8-formula-unit SrZrO₃ perovskite supercell with 4 Ca substituted for Sr, one quasi-random cell, stress-free, space group Pm
functional: r2SCAN+rVV10
remark: not checked against measurements
max. O displacement from ideal site: 0.65 Å

a (111) superlattice of perovskite SrTiO3 and SrZrO3, 1 and 1 cation planes in turn, stress-free, space group P21/c
functional: r2SCAN+rVV10
remark: not checked against measurements
max. O displacement from ideal site: 0.33 Å

8-formula-unit BaTiO₃ perovskite supercell with 6 Hf substituted for Ti, SQS, no configurational averaging, zero stress, space group: P4mm
functional: r2SCAN+rVV10
remark: not checked against measurements
max. O displacement from ideal site: 0.10 Å

perovskite SrTiO₃ with 2 Ga substituting for Ti and 1 O vacancy per 8 formula units, minimum-energy arrangement among those tried, cell and ions relaxed to zero stress, Pmm2
functional: r2SCAN+rVV10
remark: not checked against measurements; its symmetry isn't settled
max. O displacement from ideal site: 0.20 Å

coherent, periodic (001) multilayer of perovskite-phase SrTiO₃ and CaTiO₃, 1 and 1 cation planes in turn, stress-free, space group Pmc21
functional: r2SCAN+rVV10
remark: not checked against measurements
max. O displacement from ideal site: 0.38 Å